Computed values

## m-hafnium dioxide, aluminum on the hafnium site (Al(Hf))
HSE06 hybrid DFT results
remark: the host's gap may be too narrow; not checked against measurements
(1+/1-) level relative to the valence band maximum: 1.15 eV
(1+/1-) level's depth below the conduction band minimum: 4.53 eV

## alpha-quartz silicon dioxide in P3_221, gold interstitial defect (Au(i)), global-minimum configuration found for each charge state
HSE06 hybrid DFT results
remark: a doubtful state; not checked against measurements
(1+/1-) level relative to the valence band maximum: 4.66 eV
pressure coefficient of the energy separation from the VBM up to the (+1/-1) level: 84 meV/GPa
pressure coefficient of the (+1/-1) transition level relative to the conduction band, as depth below the CBM: 21 meV/GPa

## rhombohedral indium gallium zinc oxide in R3m, lithium on the gallium site (Li(Ga))
r2SCAN with HSE06 band edges + a polaron self-interaction correction results
remark: the host's gap may be too narrow; the carriers probably lie mostly on the host's atoms
(1-/2-) level relative to the valence band maximum: 1.79 eV
(1-/2-) level's depth below the conduction band minimum: 1.24 eV

## α-quartz germanium oxide in P3_121, ruthenium on the germanium site (Ru(Ge))
HSE06 hybrid DFT results
remark: less sure for a partly filled d or f shell; a charge may not be stable; the host's gap may be too narrow
(1-/2-) level relative to the valence band maximum: 5.62 eV
(1-/2-) level's depth below the conduction band minimum: 0.23 eV

## amorphous Al2O3 with one added Sn atom, most stable site in each amorphous cell, cell-averaged
PBEsol on r2SCAN geometries results
remark: not checked against measurements; a learned potential made the glass; this method may prefer other sites
(4+/2+) level relative to the valence band maximum: 0.43 eV
(2+/0) level relative to the valence band maximum: 2.80 eV

## HfSiO4 in I41/amd, P on Si's site, net spin 1 μB at charge 0 and 0 μB at charge -1
r2SCAN meta-GGA results
remark: one charge is never the lowest (negative U); it has rearranged away from the named sites; this method missed its lab check
(0/1-) level relative to the valence band maximum: 4.03 eV
(0/1-) level's depth below the conduction band minimum: 1.97 eV

## monoclinic HZO in P2_1, indium on the hafnium site (In(Hf)), ordered alloy
r2SCAN with HSE06 band edges + a polaron self-interaction correction results
remark: a charge may not be stable; the host's gap may be too narrow; the carriers probably lie mostly on the host's atoms; this method missed its lab check
(1+/0) level relative to the valence band maximum: 0.78 eV
(1+/0) level's depth below the conduction band minimum: 4.92 eV
(0/1-) level relative to the valence band maximum: 0.83 eV
(0/1-) level's depth below the conduction band minimum: 4.87 eV

## α-Al2O3 in R-3c, interstitial Ir, net spin 1 μB at charge +2 and 0 μB at charge +1
DD-r2SCAN results
(2+/1+) level relative to the valence band maximum: 5.74 eV
(2+/1+) level's depth below the conduction band minimum: 4.41 eV

## rhombohedral aluminum trifluoride, copper interstitial defect (Cu(i))
r2SCAN with HSE06 band edges results
remark: a lower state may be missing; less sure for a partly filled d or f shell; an unsure finite-size correction; the host's gap may be too narrow
(2+/1+) level relative to the valence band maximum: 2.86 eV
(2+/1+) level's depth below the conduction band minimum: 7.65 eV

## substitutional Au on the Pd site in a freestanding pentagonal PdS2 monolayer
r2SCAN+rVV10 results
remark: such values missed their lab check
(1+/0) level relative to the valence band maximum: 0.46 eV
(1+/0) level's depth below the conduction band minimum: 0.98 eV
CTL (+1/0) w.r.t. vacuum: -5.29 eV
(0/1-) level relative to the valence band maximum: 1.77 eV
(0/1-) level's depth below the conduction band minimum: -0.34 eV
CTL (0/-1) w.r.t. vacuum: -3.98 eV

## wurtzite AlN in P63mc, interstitial Pt
r2SCAN with HSE06 band edges results
remark: a lower state may be missing; spin-orbit coupling matters here, and is left out; less sure for a partly filled d or f shell; the host's gap may be too narrow
(1+/0) level relative to the valence band maximum: 1.95 eV
(1+/0) level's depth below the conduction band minimum: 3.64 eV

## OH-for-Se substitution in a free-standing octahedral (1T) ZrSe2 monolayer
dielectric-dependent range-separated hybrid r2SCAN results
remark: depends on the cell's size; one charge is never the lowest in HSE06 (negative U); such values missed their lab check
(0/1-) level relative to the valence band maximum: 1.06 eV
(0/1-) level's depth below the conduction band minimum: 0.76 eV
CTL (0/-1) w.r.t. vacuum: -5.43 eV

## MgO in Fm-3m, interstitial Ag
HSE06 hybrid DFT results
remark: a lower state may be missing; less sure for a partly filled d or f shell; a charge may not be stable; the carriers may be the host's own; the host's gap may be too narrow; this method missed its lab check
(3+/2+) level relative to the valence band maximum: 0.20 eV
(3+/2+) level's depth below the conduction band minimum: 6.34 eV

## interstitial sulfur embedded within a suspended 2H-phase WS2 monolayer subjected to 2% equibiaxial tension
r2SCAN+rVV10 with spin–orbit coupling results
remark: the same atoms are lower as another defect; one charge is never the lowest in HSE06 (negative U); an unsure charge correction; such values missed their lab check
(1-/2-) level relative to the valence band maximum: 1.95 eV
(1-/2-) level's depth below the conduction band minimum: -0.53 eV
CTL (-1/-2) w.r.t. vacuum: -3.84 eV

## cubic carbon in Fd-3m, aluminum interstitial defect (Al(i))
G0W0 from r2SCAN + r2SCAN relaxation energies results
remark: a lower state may be missing; the host's gap may be too narrow; not converged with the cell's size; not checked against measurements
(1+/0) level relative to the valence band maximum: 2.45 eV

## gallium(III) arsenide, lithium interstitial defect (Li(i))
HSE06 + a hydrogenic model with r2SCAN's band mass results
remark: a lower state may be missing; spin-orbit coupling matters here, and is left out; this method missed its lab check
(1+/0) level relative to the valence band maximum: 1.36 eV
(1+/0) level's depth below the conduction band minimum: 0.00 eV

## B-Ta2O5 in C2/c, Sc on Ta's site
G0W0 from r2SCAN + r2SCAN relaxation energies results
remark: less sure for a partly filled d or f shell; a charge may not be stable; the host's gap is unsure; not converged with the cell's size; not checked against measurements
(0/1-) level relative to the valence band maximum: 1.25 eV

## 3C-silicon carbide in F-43m, iron on the carbon site (Fe(C))
HSE06 hybrid DFT results
remark: less sure for a partly filled d or f shell; this method missed its lab check
(3+/2+) level relative to the valence band maximum: 0.43 eV
(3+/2+) level's depth below the conduction band minimum: 1.79 eV
(2+/1+) level relative to the valence band maximum: 1.16 eV
(2+/1+) level's depth below the conduction band minimum: 1.07 eV
(1+/0) level relative to the valence band maximum: 1.91 eV
(1+/0) level's depth below the conduction band minimum: 0.32 eV

## interstitial O in amorphous In-Ga-Zn oxide (In:Ga:Zn = 10:1:1), at a site where it rests at charge 0 as a peroxide ion, with O bonded to In at 2.18 Å, In at 2.26 Å, and O bonded to In at 2.16 Å, In at 2.22 Å
r2SCAN meta-GGA results
remark: a learned potential made the glass; not checked against measurements, and a related check on crystals missed; one site in one model
(0/2-) level relative to the valence band maximum: 0.60 eV

## Re on Mo's site beside O on S's site in free-standing monolayer 2H-MoS2
HSE06 hybrid DFT results
remark: depends on the cell's size; such values missed their lab check
(0/1-) level relative to the valence band maximum: 2.44 eV
(0/1-) level's depth below the conduction band minimum: -0.22 eV
CTL (0/-1) w.r.t. vacuum: -3.94 eV

## zinc-blende SiGe in F-43m, interstitial H, an ordered alloy, in its lowest form at each charge
HSE06 hybrid DFT results
remark: not checked against measurements
(1+/1-) level relative to the valence band maximum: 0.50 eV
pressure coefficient of the energy separation from the VBM up to the (+1/-1) level: -29 meV/GPa
pressure coefficient of the (+1/-1) transition level relative to the conduction band, as depth below the CBM: 12 meV/GPa

## diamond cubic Si in Fd-3m, interstitial Os, net spin 1 μB at charge +1 and 2 μB at charge 0
HISS results
remark: this method missed its lab check
(1+/0) level relative to the valence band maximum: 0.50 eV
(1+/0) level's depth below the conduction band minimum: 0.92 eV
measured: Si (Fd-3m): defect level above the valence band = 0.3 eV (for Os, donor, interstitial (uncertain)), defect level above the valence band = 0.3 eV (for Os, donor, probably interstitial)

## Br substituting for Se in free-standing monolayer 2H-MoSe2
HSE06 hybrid DFT results
remark: such values missed their lab check
(1+/0) level relative to the valence band maximum: 1.18 eV
(1+/0) level's depth below the conduction band minimum: 0.80 eV
CTL (+1/0) w.r.t. vacuum: -4.54 eV

## bixbyite yttrium(III) oxide, gold on the yttrium site (Au(Y)), Wyckoff 24d, CN = 6 (O), d_avg = 2.28 Å
HSE06 hybrid DFT results
remark: spin-orbit coupling matters here, and is left out; less sure for a partly filled d or f shell; a charge may not be stable; the host's gap may be too narrow
(1+/0) level relative to the valence band maximum: 1.04 eV
(1+/0) level's depth below the conduction band minimum: 4.61 eV

## sinoite (disilicon dinitride oxide), molybdenum interstitial defect (Mo(i))
r2SCAN with HSE06 band edges results
remark: a lower state may be missing; less sure for a partly filled d or f shell; the host's gap may be too narrow
(1+/0) level relative to the valence band maximum: 4.00 eV
(1+/0) level's depth below the conduction band minimum: 2.62 eV
(0/1-) level relative to the valence band maximum: 4.25 eV
(0/1-) level's depth below the conduction band minimum: 2.37 eV

## BN in F-43m, N on B's site, in its lowest form at each charge
HSE06 hybrid DFT results
remark: not checked against measurements
(2+/1+) level relative to the valence band maximum: 1.53 eV
pressure coefficient of the energy separation from the VBM up to the (+2/+1) level: 9 meV/GPa
pressure coefficient of the (+2/+1) transition level relative to the conduction band, as depth below the CBM: -6 meV/GPa

## cubic In3AlAs4 in P-43m, tantalum interstitial defect (Ta(i)), ordered alloy
r2SCAN+rVV10 with HSE06 band edges results
remark: a lower state may be missing; spin-orbit coupling matters here, and is left out; less sure for a partly filled d or f shell; a charge may not be stable
(3+/2+) level relative to the valence band maximum: 0.58 eV
(3+/2+) level's depth below the conduction band minimum: 0.46 eV
(2+/1+) level relative to the valence band maximum: 0.71 eV
(2+/1+) level's depth below the conduction band minimum: 0.32 eV

## substitutional defect Si_Sn in an unsupported 1T-SnS2 sheet one monolayer thick
r2SCAN+rVV10 with spin–orbit coupling results
remark: such values missed their lab check
(2+/0) level relative to the valence band maximum: -0.04 eV
(2+/0) level's depth below the conduction band minimum: 2.00 eV
CTL (+2/0) w.r.t. vacuum: -7.16 eV

## wurtzite cadmium(II) sulfide in P6_3mc, carbon interstitial defect (C(i))
r2SCAN+rVV10 with HSE06 band edges results
remark: a lower state may be missing; a charge may not be stable
(2+/1+) level relative to the valence band maximum: 0.62 eV
(2+/1+) level's depth below the conduction band minimum: 1.61 eV

## orthorhombic lead zirconium oxide, silver on the lead site (Ag(Pb)), 4h Wyckoff site, 8 O neighbours, mean distance 2.73 Å
HSE06 hybrid DFT results
remark: less sure for a partly filled d or f shell; the host's gap is unsure
(1+/1-) level relative to the valence band maximum: 0.55 eV
(1+/1-) level's depth below the conduction band minimum: 3.34 eV

## fluorite calcium fluoride, titanium interstitial defect (Ti(i))
r2SCAN with HSE06 band edges results
remark: a lower state may be missing; less sure for a partly filled d or f shell; the host's gap may be too narrow
(1+/0) level relative to the valence band maximum: 8.45 eV
(1+/0) level's depth below the conduction band minimum: 1.00 eV

## Al adatom on free-standing monolayer phosphorene
HSE06 hybrid DFT results
remark: such values missed their lab check
(1+/0) level relative to the valence band maximum: 0.94 eV
(1+/0) level's depth below the conduction band minimum: 0.65 eV
CTL (+1/0) w.r.t. vacuum: -4.52 eV
(0/1-) level relative to the valence band maximum: 1.42 eV
(0/1-) level's depth below the conduction band minimum: 0.18 eV
CTL (0/-1) w.r.t. vacuum: -4.04 eV